| Crystal | Symmetry | Case | Method | Remark | D(E) averaged from about 0.4 eV below to about 0.4 eV above E<sub>F</sub> [states/eV per atom] |
|---|---|---|---|---|---|
| InAu<sub>2</sub>Ca | No. 225 | Hg replacing Au (Hg<sub>Au</sub>), site fraction 1/16 | r2SCAN+SOC | - | 0.354 |
| AgTi<sub>2</sub> | No. 139 | In replacing Ti (In<sub>Ti</sub>), site fraction 1/18 | HSE06 | - | 0.430 |
| ZnCoSc | No. 157 | - | PBEsol | - | 0.755 |
| Ga<sub>2</sub>La<sub>6</sub>NO | No. 139 | - | PBEsol | - | 0.603 |
| CaSb<sub>2</sub> | No. 70 | - | HSE06 | doubtful | 0.247 |
| Sn<sub>3</sub>Ga<sub>2</sub>InAg<sub>2</sub> | No. 21 | - | PBEsol | - | 0.390 |
| W2TiMoS8 | P3m1 | Bi substituting for Mo, 1 in 4 | BEEF-vdW | - | 0.249 |
| AlZr<sub>2</sub>Mg | No. 123 | neutral interstitial Ar atom (Ar<sub>i</sub>), calculated in a cell of 36 atoms | r2SCAN+SOC | - | 0.704 |